DFT results

We ran PBEsol ΔSCF on r2SCAN+rVV10 geometries on a surface Rh atom (bonded to 9 Rh, and to O of the adsorbate; 0.1 Å above the adsorbate-free surface's top heavy atom) beside intact adsorbed WOCl4 on bare Rh(111) surface (at a coverage of 1.01/nm²) (remark: its lab check passed, but had no case like this; partly dissociated, with a bond stretched by over 18%; at best metastable, as a reacted form is lower) and found that its Rh 3d5/2 core-level binding energy relative to E<sub>F</sub> (calibrated against one experimental peak) is 307.05 eV and its Rh 3d5/2 binding energy shift relative to the substrate peak is -0.17 eV.